DFT results

HSE06 predicts that Li₂TaSbO₆ (No. 34) has a theoretical lowest direct bandgap of 4.99 eV.
r2SCAN+rVV10 predicts that CsC8P (P-1) has a theoretical lowest direct bandgap of 0.56 eV.
r2SCAN predicts that cotunnite-type MgH₂ has a theoretical lowest direct bandgap of 4.00 eV.
r2SCANh gives RbLiHfO3 (Cmcm) a theoretical lowest direct bandgap of 5.84 eV, a theoretical density of 6.26 g/cc and an energy above the convex hull of competing phases of 15 meV atom⁻¹.